Relaxed structures from a DFT study of an adlayer of NiCp on Al-terminated Ni2Al3(10-11)

They can include metastable forms and reference structures, such as a clean host or a free molecule. Learned potentials proposed many of the starting structures, and made any amorphous part.

A slab (Al96C40H40Ni56), relaxed in rev-vdW-DF2 with the first 80 atoms held:
232
Lattice="14.4624 0 0 -5.5086 13.3723 0 0 0 27.5" pbc="T T F"
Al 3.022 0.398 6
Al 11.372 2.069 6
Al 5.26 3.741 6
Al -0.852 5.412 6
Al 7.498 7.084 6
Al 1.386 8.755 6
Al 9.737 10.427 6
Al 3.625 12.099 6
Al 5.679 1.039 6.107
Al 8.526 1.554 6.054
Al -0.432 2.711 6.107
Al 2.414 3.226 6.054
Al 7.918 4.382 6.107
Al 10.764 4.897 6.054
Al 1.806 6.054 6.107
Al 4.652 6.569 6.054
Al 10.156 7.725 6.107
Al -1.46 8.24 6.054
Al 4.044 9.397 6.107
Al 6.891 9.912 6.054
Al -2.068 11.068 6.107
Al 0.779 11.583 6.054
Al 6.283 12.74 6.107
Al -5.333 13.255 6.054
Ni 1.365 1.507 7.418
Ni 9.716 3.178 7.418
Ni 3.604 4.85 7.418
Ni -2.508 6.521 7.418
Ni 5.842 8.193 7.418
Ni -0.27 9.864 7.418
Ni 8.081 11.536 7.418
Ni 1.969 13.207 7.418
Ni 10.133 0.478 7.528
Ni 4.022 2.149 7.528
Ni 12.372 3.821 7.528
Ni 6.26 5.492 7.528
Ni 0.148 7.164 7.528
Ni 8.498 8.835 7.528
Ni 2.386 10.507 7.528
Ni -3.725 12.178 7.528
Al 5.819 0.945 8.839
Al -0.292 2.617 8.839
Al 8.058 4.288 8.839
Al 1.946 5.96 8.839
Al 10.296 7.631 8.839
Al 4.184 9.303 8.839
Al -1.928 10.974 8.839
Al 6.423 12.646 8.839
Al 2.973 0.43 8.892
Al 8.477 1.587 8.946
Al 11.324 2.102 8.892
Al 2.365 3.258 8.946
Al 5.212 3.773 8.892
Al 10.716 4.929 8.946
Al -0.9 5.445 8.892
Al 4.604 6.601 8.946
Al 7.45 7.116 8.892
Al -1.508 8.273 8.946
Al 1.338 8.788 8.892
Al 6.843 9.944 8.946
Al 9.689 10.459 8.892
Al 0.73 11.616 8.946
Al 3.577 12.131 8.892
Al -5.381 13.287 8.946
Ni 10.275 0.383 10.257
Ni 4.163 2.054 10.257
Ni 12.514 3.726 10.257
Ni 6.402 5.397 10.257
Ni 0.29 7.069 10.257
Ni 8.64 8.74 10.257
Ni 2.529 10.412 10.257
Ni -3.583 12.083 10.257
Ni 12.932 1.025 10.366
Ni 6.82 2.696 10.366
Ni 0.708 4.368 10.366
Ni 9.058 6.04 10.366
Ni 2.946 7.711 10.366
Ni -3.166 9.383 10.366
Ni 5.185 11.054 10.366
Ni -0.927 12.726 10.366
Al 5.79 0.97 11.721
Al 8.626 1.498 11.657
Al -0.312 2.63 11.699
Al 2.514 3.167 11.671
Al 8.031 4.305 11.715
Al 10.86 4.829 11.67
Al 1.907 5.985 11.717
Al 4.74 6.505 11.67
Al 10.265 7.653 11.716
Al -1.377 8.184 11.664
Al 4.161 9.322 11.725
Al 6.996 9.845 11.715
Al -1.956 11.001 11.719
Al 0.876 11.524 11.695
Al 6.4 12.653 11.731
Al -5.245 13.187 11.658
Al 2.94 0.472 11.782
Al 11.309 2.129 11.802
Al 5.174 3.786 11.796
Al -0.952 5.464 11.773
Al 7.406 7.156 11.767
Al 1.291 8.82 11.791
Al 9.654 10.473 11.834
Al 3.53 12.154 11.766
Ni 13.092 0.921 13.119
Ni 6.993 2.59 13.134
Ni 0.864 4.263 13.13
Ni 9.214 5.924 13.139
Ni 3.084 7.603 13.142
Ni -0.76 12.639 13.142
Ni 9.659 3.216 13.172
Ni 3.522 4.914 13.174
Ni -3.021 9.288 13.151
Ni -0.373 9.931 13.22
Ni 5.354 10.936 13.174
Ni 1.282 1.58 13.264
Ni -2.596 6.584 13.267
Ni 5.755 8.247 13.312
Ni 8.013 11.575 13.258
Ni 1.888 13.282 13.288
Al -0.464 2.744 14.447
Al -5.084 13.126 14.434
Al 3.068 0.451 14.494
Al 5.667 1.087 14.494
Al 8.753 1.42 14.487
Al 2.569 3.164 14.517
Al 5.295 3.756 14.518
Al 7.987 4.317 14.529
Al 10.916 4.762 14.51
Al -0.832 5.418 14.477
Al 1.83 6.028 14.544
Al 4.783 6.455 14.522
Al 7.484 7.037 14.462
Al 10.142 7.708 14.479
Al -1.253 8.106 14.463
Al 1.444 8.825 14.502
Al 4.033 9.399 14.5
Al -2.091 11.109 14.515
Al 3.601 12.061 14.459
Al 6.286 12.739 14.533
Al 11.424 2.066 14.56
Al 9.71 10.32 14.628
Al 0.91 11.499 14.569
Al 7.073 9.81 14.65
Ni 9.617 3.092 15.878
Ni 3.632 4.949 15.886
Ni -0.341 9.839 15.884
Ni 8.106 11.758 15.907
Ni 4.132 2.126 16.026
Ni 12.535 3.816 16.028
Ni 2.61 10.492 15.992
Ni 8.587 8.422 16.09
H 7.999 1.073 16.739
H 13.752 1.202 16.73
H 7.015 6.054 16.718
H 4.448 7.408 16.661
H 7.075 3.566 16.804
H 9.697 5.9 16.931
H 1.83 7.247 16.862
H 5.17 10.1 16.855
H 4.085 12.56 16.89
H -2.748 8.607 16.977
C 13.746 0.182 17.104
C 7.668 6.833 17.113
C 8.522 1.902 17.239
H 0.175 5.489 17.193
C 3.96 6.564 17.183
C -1.829 9.13 17.236
H -2.542 11.251 17.25
H -4.055 12.998 17.231
C 7.97 3.243 17.338
H -2.414 6.355 17.308
C 9.088 6.726 17.291
C -1.712 10.555 17.346
C -0.709 4.898 17.417
C 4.259 10.365 17.398
C 3.666 11.687 17.398
C -5.095 12.732 17.383
C 7.062 12.81 17.439
H 6.045 13.192 17.435
H 1.686 1.667 17.467
C -2.061 5.347 17.504
C 2.531 6.67 17.465
C 2.747 1.842 17.603
H -0.343 7.499 17.643
C -0.573 8.558 17.594
H -1.904 13.139 17.62
C 3.757 0.839 17.67
C 3.363 3.119 17.809
C -0.688 3.513 17.775
C 7.229 7.987 17.844
C -0.371 10.852 17.757
C 5.011 1.491 17.891
H 0.209 2.91 17.875
C 11.592 4.242 17.914
C 0.327 9.614 17.914
C 7.481 11.534 17.939
C 8.904 11.495 17.905
H 5.979 1.012 18.023
C 4.763 2.886 17.987
H 2.833 4.055 17.98
H 6.2 8.314 17.955
H 0.041 11.835 17.97
C 12.446 3.11 18.078
H 5.5 3.646 18.213
H 10.535 4.273 18.15
C 9.496 7.784 18.151
H 9.548 10.679 18.208
H 1.345 9.491 18.265
H 6.81 10.771 18.32
C 9.263 1.675 18.447
H 12.126 2.126 18.407
C 4.558 6.072 18.408
H 10.501 7.949 18.533
C 8.347 8.527 18.512
C 8.35 3.765 18.608
H 5.62 5.909 18.572
C 3.817 9.704 18.584
C 2.872 11.788 18.581
H 9.796 0.761 18.702
C 2.302 6.219 18.769
H 4.057 8.683 18.878
H 2.31 12.669 18.889
H 8.1 4.755 18.989
H 8.323 9.355 19.212
C 9.131 2.802 19.272
C 3.551 5.855 19.343
H 1.336 6.167 19.272
C 2.991 10.588 19.304
H 9.602 2.931 20.246
H 2.483 10.357 20.24
H 3.691 5.441 20.341

A slab (Al96C40H40Ni56), relaxed in rev-vdW-DF2 with the first 80 atoms held:
232
Lattice="14.4624 0 0 -5.5086 13.3723 0 0 0 27.5" pbc="T T F"
Al 3.022 0.398 6
Al 11.372 2.069 6
Al 5.26 3.741 6
Al -0.852 5.412 6
Al 7.498 7.084 6
Al 1.386 8.755 6
Al 9.737 10.427 6
Al 3.625 12.099 6
Al 5.679 1.039 6.107
Al 8.526 1.554 6.054
Al -0.432 2.711 6.107
Al 2.414 3.226 6.054
Al 7.918 4.382 6.107
Al 10.764 4.897 6.054
Al 1.806 6.054 6.107
Al 4.652 6.569 6.054
Al 10.156 7.725 6.107
Al -1.46 8.24 6.054
Al 4.044 9.397 6.107
Al 6.891 9.912 6.054
Al -2.068 11.068 6.107
Al 0.779 11.583 6.054
Al 6.283 12.74 6.107
Al -5.333 13.255 6.054
Ni 1.365 1.507 7.418
Ni 9.716 3.178 7.418
Ni 3.604 4.85 7.418
Ni -2.508 6.521 7.418
Ni 5.842 8.193 7.418
Ni -0.27 9.864 7.418
Ni 8.081 11.536 7.418
Ni 1.969 13.207 7.418
Ni 10.133 0.478 7.528
Ni 4.022 2.149 7.528
Ni 12.372 3.821 7.528
Ni 6.26 5.492 7.528
Ni 0.148 7.164 7.528
Ni 8.498 8.835 7.528
Ni 2.386 10.507 7.528
Ni -3.725 12.178 7.528
Al 5.819 0.945 8.839
Al -0.292 2.617 8.839
Al 8.058 4.288 8.839
Al 1.946 5.96 8.839
Al 10.296 7.631 8.839
Al 4.184 9.303 8.839
Al -1.928 10.974 8.839
Al 6.423 12.646 8.839
Al 2.973 0.43 8.892
Al 8.477 1.587 8.946
Al 11.324 2.102 8.892
Al 2.365 3.258 8.946
Al 5.212 3.773 8.892
Al 10.716 4.929 8.946
Al -0.9 5.445 8.892
Al 4.604 6.601 8.946
Al 7.45 7.116 8.892
Al -1.508 8.273 8.946
Al 1.338 8.788 8.892
Al 6.843 9.944 8.946
Al 9.689 10.459 8.892
Al 0.73 11.616 8.946
Al 3.577 12.131 8.892
Al -5.381 13.287 8.946
Ni 10.275 0.383 10.257
Ni 4.163 2.054 10.257
Ni 12.514 3.726 10.257
Ni 6.402 5.397 10.257
Ni 0.29 7.069 10.257
Ni 8.64 8.74 10.257
Ni 2.529 10.412 10.257
Ni -3.583 12.083 10.257
Ni 12.932 1.025 10.366
Ni 6.82 2.696 10.366
Ni 0.708 4.368 10.366
Ni 9.058 6.04 10.366
Ni 2.946 7.711 10.366
Ni -3.166 9.383 10.366
Ni 5.185 11.054 10.366
Ni -0.927 12.726 10.366
Al 10.865 4.832 11.64
Al -1.371 8.165 11.644
Al 0.872 11.53 11.65
Al 5.787 0.969 11.716
Al 8.62 1.49 11.659
Al -0.31 2.633 11.723
Al 2.501 3.187 11.685
Al 8.027 4.306 11.712
Al 4.744 6.511 11.69
Al 10.285 7.633 11.674
Al 4.154 9.318 11.725
Al 6.996 9.83 11.689
Al -1.96 10.993 11.695
Al 6.389 12.667 11.735
Al -5.26 13.183 11.654
Al 2.903 0.461 11.757
Al 11.297 2.133 11.786
Al 5.169 3.817 11.782
Al 1.889 6.006 11.779
Al 7.429 7.126 11.834
Al 1.286 8.819 11.756
Al 3.545 12.152 11.777
Al -0.918 5.446 11.87
Al 9.669 10.471 11.85
Ni 6.967 2.596 13.118
Ni 9.244 5.899 13.129
Ni -3 9.267 13.131
Ni -0.792 12.625 13.097
Ni 13.108 0.908 13.189
Ni 9.616 3.222 13.245
Ni 0.864 4.291 13.181
Ni -2.588 6.566 13.196
Ni 3.095 7.607 13.181
Ni 5.752 8.238 13.23
Ni -0.366 9.948 13.223
Ni 5.364 10.928 13.155
Ni 7.986 11.562 13.219
Ni 1.906 13.255 13.203
Ni 1.282 1.587 13.284
Ni 3.517 4.92 13.263
Al 3.057 0.414 14.446
Al 11.007 4.746 14.431
Al 10.147 7.703 14.378
Al -1.309 8.123 14.426
Al 1.387 8.778 14.441
Al -5.133 13.079 14.438
Al 5.696 1.014 14.517
Al 8.674 1.46 14.487
Al 11.348 2.017 14.493
Al -0.483 2.781 14.472
Al 2.565 3.135 14.548
Al 5.285 3.71 14.494
Al 7.911 4.401 14.502
Al 4.04 9.367 14.536
Al -2.128 11.089 14.451
Al 0.911 11.488 14.462
Al 3.63 12.073 14.477
Al 4.784 6.485 14.592
Al 7.461 7.026 14.581
Al 7.091 9.748 14.604
Al 9.731 10.403 14.648
Al 6.317 12.727 14.56
Al -0.832 5.471 14.728
Al 1.835 6.044 14.691
Ni 5.304 10.94 15.815
Ni 1.964 13.21 15.833
Ni 12.403 3.645 16.03
Ni 3.587 4.715 15.991
Ni 6.286 5.308 16.012
Ni 8.764 8.567 16.008
Ni -3.579 12.179 15.997
Ni 0.21 7.391 16.059
H 10.992 6.713 16.635
H 1.899 2.702 16.798
H 3.31 1.138 16.88
H 1.653 9.802 16.853
H -1.068 9.902 16.863
H 0.586 1.165 16.956
C 10.206 7.364 17.021
H 5.768 8.701 17.087
C 2.665 0.326 17.202
H 10.353 1.924 17.171
H 1.177 5.163 17.179
C 0.979 9.021 17.196
C -0.452 9.081 17.23
H -3.217 9.346 17.218
H 7.405 10.849 17.156
C 1.232 0.343 17.258
H 8.464 5.966 17.324
C 11.169 2.594 17.418
H 5.959 3.019 17.424
C 2.503 3.384 17.4
C 8.893 6.959 17.428
C 10.367 8.737 17.399
C 6.391 0.473 17.52
C 7.698 1.07 17.535
H 7.912 2.134 17.544
C 5.53 9.663 17.542
C 8.658 0.017 17.607
H 5.446 1.004 17.575
H 12.925 1.212 17.555
C 12.531 2.223 17.634
C 11.05 3.999 17.647
H 10.124 4.568 17.631
C 6.39 10.831 17.55
H 0.29 11.662 17.625
C 2.456 12.152 17.623
C 1.06 12.422 17.566
H 9.738 0.107 17.658
C 1.989 4.691 17.721
H 4.212 5.061 17.691
H 2.928 11.179 17.698
C 6.196 3.995 17.828
C 5.312 5.13 17.763
C 1.38 7.804 17.824
C -2.406 12.481 17.802
H 2.405 7.466 17.948
C -0.919 7.908 17.889
C -4.704 12.505 17.876
C -1.203 3.396 17.997
C 12.343 4.49 18.002
C 9.17 9.158 18.046
H -1.381 12.195 17.99
H -1.955 7.676 18.113
C 8.269 8.068 18.063
H 8.726 12.236 18.083
H -0.145 3.447 18.245
C -3.546 11.76 18.227
H -1.886 5.514 18.265
C 0.206 7.13 18.26
H 7.283 8.079 18.505
H 8.966 10.126 18.483
C 3.23 2.935 18.564
C 4.602 9.822 18.612
C 5.939 11.673 18.619
H 3.744 1.989 18.697
C 5.806 6.096 18.706
C 7.185 4.279 18.805
H 0.17 6.192 18.802
H -3.517 10.825 18.773
H 5.334 7.055 18.92
H 3.819 9.115 18.883
H 6.373 12.634 18.897
C 2.411 5.01 19.037
H 7.989 3.615 19.124
C 4.871 11.039 19.268
C 6.922 5.552 19.353
C 3.166 3.93 19.535
H 2.217 5.929 19.584
H 7.512 6.039 20.128
H 4.31 11.442 20.11
H 3.664 3.899 20.503

A slab (Al96C40H40Ni56), relaxed in rev-vdW-DF2 with the first 80 atoms held:
232
Lattice="14.4624 0 0 -5.5086 13.3723 0 0 0 27.5" pbc="T T F"
Al 3.022 0.398 6
Al 11.372 2.069 6
Al 5.26 3.741 6
Al -0.852 5.412 6
Al 7.498 7.084 6
Al 1.386 8.755 6
Al 9.737 10.427 6
Al 3.625 12.099 6
Al 5.679 1.039 6.107
Al 8.526 1.554 6.054
Al -0.432 2.711 6.107
Al 2.414 3.226 6.054
Al 7.918 4.382 6.107
Al 10.764 4.897 6.054
Al 1.806 6.054 6.107
Al 4.652 6.569 6.054
Al 10.156 7.725 6.107
Al -1.46 8.24 6.054
Al 4.044 9.397 6.107
Al 6.891 9.912 6.054
Al -2.068 11.068 6.107
Al 0.779 11.583 6.054
Al 6.283 12.74 6.107
Al -5.333 13.255 6.054
Ni 1.365 1.507 7.418
Ni 9.716 3.178 7.418
Ni 3.604 4.85 7.418
Ni -2.508 6.521 7.418
Ni 5.842 8.193 7.418
Ni -0.27 9.864 7.418
Ni 8.081 11.536 7.418
Ni 1.969 13.207 7.418
Ni 10.133 0.478 7.528
Ni 4.022 2.149 7.528
Ni 12.372 3.821 7.528
Ni 6.26 5.492 7.528
Ni 0.148 7.164 7.528
Ni 8.498 8.835 7.528
Ni 2.386 10.507 7.528
Ni -3.725 12.178 7.528
Al 5.819 0.945 8.839
Al -0.292 2.617 8.839
Al 8.058 4.288 8.839
Al 1.946 5.96 8.839
Al 10.296 7.631 8.839
Al 4.184 9.303 8.839
Al -1.928 10.974 8.839
Al 6.423 12.646 8.839
Al 2.973 0.43 8.892
Al 8.477 1.587 8.946
Al 11.324 2.102 8.892
Al 2.365 3.258 8.946
Al 5.212 3.773 8.892
Al 10.716 4.929 8.946
Al -0.9 5.445 8.892
Al 4.604 6.601 8.946
Al 7.45 7.116 8.892
Al -1.508 8.273 8.946
Al 1.338 8.788 8.892
Al 6.843 9.944 8.946
Al 9.689 10.459 8.892
Al 0.73 11.616 8.946
Al 3.577 12.131 8.892
Al -5.381 13.287 8.946
Ni 10.275 0.383 10.257
Ni 4.163 2.054 10.257
Ni 12.514 3.726 10.257
Ni 6.402 5.397 10.257
Ni 0.29 7.069 10.257
Ni 8.64 8.74 10.257
Ni 2.529 10.412 10.257
Ni -3.583 12.083 10.257
Ni 12.932 1.025 10.366
Ni 6.82 2.696 10.366
Ni 0.708 4.368 10.366
Ni 9.058 6.04 10.366
Ni 2.946 7.711 10.366
Ni -3.166 9.383 10.366
Ni 5.185 11.054 10.366
Ni -0.927 12.726 10.366
Al 5.792 0.944 11.726
Al 8.623 1.483 11.657
Al -0.321 2.636 11.703
Al 2.512 3.161 11.681
Al 8.036 4.3 11.709
Al 10.866 4.832 11.672
Al 1.908 5.982 11.714
Al 4.748 6.509 11.65
Al 10.282 7.656 11.705
Al -1.37 8.203 11.662
Al 4.156 9.324 11.717
Al 6.992 9.846 11.713
Al 0.858 11.515 11.693
Al 6.387 12.66 11.724
Al -5.254 13.192 11.661
Al 2.934 0.469 11.771
Al 11.301 2.134 11.796
Al 5.176 3.791 11.772
Al -0.953 5.472 11.766
Al 7.416 7.157 11.764
Al 1.304 8.828 11.79
Al 9.644 10.484 11.802
Al -1.974 11.015 11.762
Al 3.517 12.142 11.769
Ni 13.083 0.926 13.132
Ni 7.002 2.575 13.131
Ni 0.863 4.265 13.123
Ni 9.223 5.932 13.124
Ni 3.111 7.589 13.113
Ni 9.645 3.218 13.179
Ni 3.535 4.905 13.185
Ni -3.015 9.315 13.167
Ni -0.365 9.924 13.216
Ni 5.335 10.932 13.165
Ni 7.982 11.588 13.242
Ni -0.775 12.598 13.232
Ni 1.266 1.575 13.272
Ni -2.586 6.591 13.263
Ni 5.765 8.251 13.291
Ni 1.885 13.248 13.294
Al -0.475 2.76 14.446
Al 4.853 6.42 14.447
Al 10.144 7.721 14.447
Al -5.077 13.101 14.439
Al 3.056 0.46 14.473
Al 5.674 1.062 14.491
Al 8.754 1.397 14.482
Al 11.407 2.101 14.547
Al 2.558 3.142 14.539
Al 5.271 3.68 14.457
Al 7.958 4.348 14.517
Al 10.899 4.779 14.517
Al -0.837 5.431 14.464
Al 1.849 5.998 14.526
Al 7.507 7.063 14.456
Al -1.265 8.133 14.478
Al 1.475 8.677 14.5
Al 4.032 9.375 14.477
Al 9.651 10.324 14.536
Al 3.602 12.044 14.472
Al 6.25 12.753 14.515
Al 0.935 11.429 14.562
Al 7.036 9.825 14.653
Al -2.054 11.031 14.74
Ni 9.555 3.098 15.873
Ni 3.655 4.859 15.886
Ni -0.091 9.63 15.898
Ni 8.062 11.77 15.912
Ni 4.153 2.068 15.991
Ni 12.526 3.857 16.034
Ni 8.62 8.497 16.06
Ni 2.535 10.375 16.09
H -2.385 8.158 16.403
H 13.219 1.234 16.573
C -1.812 9.038 16.743
H -3.598 10.345 16.739
H 7.96 1.041 16.763
H 7.005 3.456 16.802
H 7.305 6.065 16.795
H -2.465 13.197 16.806
H 0.171 13.308 16.78
H 9.978 6.068 16.869
C -2.506 10.35 16.86
C 13.382 0.258 17.016
H 5.263 10.569 17.035
H 4.785 7.267 17.051
H 3.714 12.789 17.123
H 1.142 0.154 17.201
H 0.228 5.45 17.16
C 7.915 6.875 17.185
C 9.347 6.87 17.244
C 8.493 1.865 17.253
C 7.934 3.202 17.316
C 4.299 6.321 17.273
H 2.107 6.852 17.309
C -5.331 13.047 17.33
C 3.608 0.567 17.38
C 5.054 0.586 17.399
C -0.646 4.859 17.417
C 2.881 6.09 17.4
H -2.26 6.405 17.445
C 4.228 10.611 17.364
C 3.404 11.785 17.396
C 6.848 12.719 17.403
H 5.783 12.928 17.385
C 4.968 5.11 17.612
C -1.966 5.368 17.571
H 0.179 2.782 17.738
C -0.676 3.456 17.723
H 6.038 4.964 17.679
C 2.708 4.724 17.784
C -0.833 8.967 17.787
C 3.998 4.121 17.912
C 7.454 8.014 17.918
C 3.472 9.535 17.913
C 2.13 11.414 17.923
C 8.888 11.777 17.937
H 1.771 4.231 18.017
C 11.649 4.294 17.971
C 9.751 7.989 18.029
C 7.484 11.573 17.981
C 12.447 3.118 18.069
H -0.295 8.06 18.069
H 6.416 8.279 18.108
H 3.819 8.528 18.097
C -1.989 10.931 18.094
H 1.292 12.076 18.123
H 10.597 4.365 18.224
C 2.187 10.022 18.244
H 4.206 3.135 18.314
H 10.77 8.258 18.298
H 9.657 11.114 18.318
H 12.085 2.141 18.377
H 6.965 10.73 18.422
C 9.241 1.671 18.46
C 8.588 8.665 18.461
H -2.322 11.865 18.538
C 8.338 3.77 18.562
C -1.007 10.129 18.624
C 3.168 1.035 18.659
C 5.459 1.081 18.671
H 1.408 9.44 18.716
H 9.773 0.767 18.75
H 8.091 4.769 18.92
H 2.133 1.136 18.984
H 6.487 1.246 18.994
H 8.574 9.519 19.127
C 9.127 2.83 19.246
C 4.303 1.333 19.435
H -0.441 10.352 19.528
H 9.613 2.99 20.208
H 4.29 1.751 20.441

A slab (Al96C40H40Ni56), relaxed in rev-vdW-DF2 with the first 80 atoms held:
232
Lattice="14.4624 0 0 -5.5086 13.3723 0 0 0 27.5" pbc="T T F"
Al 3.022 0.398 6
Al 11.372 2.069 6
Al 5.26 3.741 6
Al -0.852 5.412 6
Al 7.498 7.084 6
Al 1.386 8.755 6
Al 9.737 10.427 6
Al 3.625 12.099 6
Al 5.679 1.039 6.107
Al 8.526 1.554 6.054
Al -0.432 2.711 6.107
Al 2.414 3.226 6.054
Al 7.918 4.382 6.107
Al 10.764 4.897 6.054
Al 1.806 6.054 6.107
Al 4.652 6.569 6.054
Al 10.156 7.725 6.107
Al -1.46 8.24 6.054
Al 4.044 9.397 6.107
Al 6.891 9.912 6.054
Al -2.068 11.068 6.107
Al 0.779 11.583 6.054
Al 6.283 12.74 6.107
Al -5.333 13.255 6.054
Ni 1.365 1.507 7.418
Ni 9.716 3.178 7.418
Ni 3.604 4.85 7.418
Ni -2.508 6.521 7.418
Ni 5.842 8.193 7.418
Ni -0.27 9.864 7.418
Ni 8.081 11.536 7.418
Ni 1.969 13.207 7.418
Ni 10.133 0.478 7.528
Ni 4.022 2.149 7.528
Ni 12.372 3.821 7.528
Ni 6.26 5.492 7.528
Ni 0.148 7.164 7.528
Ni 8.498 8.835 7.528
Ni 2.386 10.507 7.528
Ni -3.725 12.178 7.528
Al 5.819 0.945 8.839
Al -0.292 2.617 8.839
Al 8.058 4.288 8.839
Al 1.946 5.96 8.839
Al 10.296 7.631 8.839
Al 4.184 9.303 8.839
Al -1.928 10.974 8.839
Al 6.423 12.646 8.839
Al 2.973 0.43 8.892
Al 8.477 1.587 8.946
Al 11.324 2.102 8.892
Al 2.365 3.258 8.946
Al 5.212 3.773 8.892
Al 10.716 4.929 8.946
Al -0.9 5.445 8.892
Al 4.604 6.601 8.946
Al 7.45 7.116 8.892
Al -1.508 8.273 8.946
Al 1.338 8.788 8.892
Al 6.843 9.944 8.946
Al 9.689 10.459 8.892
Al 0.73 11.616 8.946
Al 3.577 12.131 8.892
Al -5.381 13.287 8.946
Ni 10.275 0.383 10.257
Ni 4.163 2.054 10.257
Ni 12.514 3.726 10.257
Ni 6.402 5.397 10.257
Ni 0.29 7.069 10.257
Ni 8.64 8.74 10.257
Ni 2.529 10.412 10.257
Ni -3.583 12.083 10.257
Ni 12.932 1.025 10.366
Ni 6.82 2.696 10.366
Ni 0.708 4.368 10.366
Ni 9.058 6.04 10.366
Ni 2.946 7.711 10.366
Ni -3.166 9.383 10.366
Ni 5.185 11.054 10.366
Ni -0.927 12.726 10.366
Al 5.798 0.959 11.709
Al 8.627 1.493 11.658
Al -0.316 2.632 11.703
Al 2.515 3.162 11.688
Al 8.033 4.305 11.713
Al 10.86 4.827 11.672
Al 1.911 5.978 11.716
Al 4.744 6.512 11.666
Al 10.273 7.649 11.705
Al -1.375 8.181 11.659
Al 4.156 9.325 11.725
Al 6.997 9.85 11.71
Al -1.957 10.998 11.722
Al 0.874 11.515 11.693
Al 6.395 12.654 11.73
Al -5.252 13.182 11.661
Al 2.931 0.466 11.77
Al 11.304 2.131 11.8
Al 5.173 3.798 11.785
Al -0.95 5.46 11.777
Al 7.411 7.158 11.767
Al 1.296 8.815 11.796
Al 9.654 10.473 11.836
Al 3.529 12.152 11.766
Ni 13.084 0.923 13.124
Ni 6.995 2.585 13.133
Ni 0.866 4.256 13.13
Ni 9.218 5.931 13.132
Ni 3.093 7.598 13.129
Ni -3.019 9.286 13.138
Ni -0.764 12.629 13.149
Ni 9.645 3.216 13.177
Ni 3.522 4.915 13.209
Ni -0.368 9.916 13.223
Ni 5.349 10.931 13.172
Ni 1.273 1.572 13.279
Ni -2.598 6.578 13.263
Ni 5.763 8.259 13.3
Ni 8.005 11.58 13.251
Ni 1.885 13.266 13.283
Al -0.476 2.75 14.446
Al -5.095 13.115 14.443
Al 3.062 0.452 14.477
Al 5.672 1.066 14.471
Al 8.753 1.403 14.488
Al 5.26 3.691 14.484
Al 7.96 4.339 14.521
Al 10.898 4.769 14.52
Al -0.844 5.411 14.481
Al 1.806 6.039 14.524
Al 4.838 6.438 14.47
Al 7.5 7.056 14.465
Al 10.14 7.723 14.457
Al -1.269 8.104 14.455
Al 1.449 8.792 14.514
Al 4.029 9.385 14.502
Al -2.082 11.088 14.526
Al 3.59 12.037 14.46
Al 6.264 12.743 14.523
Al 11.405 2.077 14.551
Al 2.566 3.14 14.56
Al 7.077 9.816 14.643
Al 9.723 10.34 14.629
Al 0.91 11.473 14.567
Ni 9.566 3.105 15.873
Ni 3.632 4.893 15.898
Ni -0.327 9.816 15.893
Ni 8.076 11.746 15.902
Ni 4.168 2.005 16.002
Ni 12.513 3.809 16.036
Ni 2.585 10.456 16.004
Ni 8.619 8.473 16.079
H 13.434 1.189 16.632
H 7.969 1.048 16.727
H 7.377 5.98 16.698
H 5.924 0.064 16.841
H 6.968 3.485 16.797
H -2.219 13.023 16.848
H -2.646 8.347 16.873
H 5.129 10.126 16.944
H 3.929 12.539 16.922
H 10.026 6.122 16.978
C 13.521 0.193 17.051
C 7.908 6.821 17.136
C 8.481 1.888 17.215
H 4.366 7.446 17.154
C -1.762 8.909 17.168
H -4.24 13.279 17.243
C 7.897 3.216 17.306
H 0.195 5.315 17.269
C 4.038 6.423 17.326
H 1.818 6.693 17.333
C 9.328 6.881 17.32
C 3.777 0.446 17.42
C 5.21 0.654 17.426
C 2.663 6.013 17.407
H -0.184 7.346 17.437
C -1.736 10.326 17.404
H -2.597 10.988 17.366
C 6.914 12.72 17.398
C -5.242 12.879 17.363
H 5.864 12.995 17.382
C -0.702 4.749 17.489
H -2.305 6.309 17.469
C -0.473 8.389 17.492
C 4.213 10.37 17.488
C 3.555 11.659 17.453
C -2.021 5.27 17.594
C 4.846 5.294 17.651
H 5.926 5.28 17.739
H 0.094 2.669 17.817
C -0.756 3.346 17.771
C 2.644 4.626 17.761
C 3.995 4.185 17.91
C 11.567 4.197 17.941
C 7.328 7.905 17.87
C 0.356 9.469 17.908
C -0.422 10.667 17.853
C 7.455 11.509 17.934
C 8.875 11.609 17.915
C 12.352 3.011 18.05
H 1.772 4.014 17.957
H 6.268 8.122 17.965
H 10.51 4.279 18.167
C 9.601 7.976 18.192
H -0.091 11.656 18.154
H 11.971 2.033 18.325
H 4.315 3.214 18.277
H 1.378 9.389 18.265
H 6.856 10.695 18.327
H 9.584 10.864 18.259
C 9.223 1.68 18.424
C 8.373 8.573 18.548
C 8.276 3.756 18.57
H 10.575 8.269 18.575
C 2.757 11.76 18.634
H 9.763 0.772 18.688
C 3.28 0.92 18.674
C 5.547 1.237 18.682
C 3.805 9.729 18.696
H 2.142 12.615 18.908
H 2.239 0.907 18.995
H 6.545 1.531 19.002
H 8.006 4.741 18.951
H 4.114 8.741 19.035
C 9.075 2.812 19.24
H 8.255 9.399 19.241
C 4.367 1.382 19.436
C 2.932 10.589 19.39
H 9.544 2.956 20.213
H 2.435 10.362 20.332
H 4.302 1.832 20.426
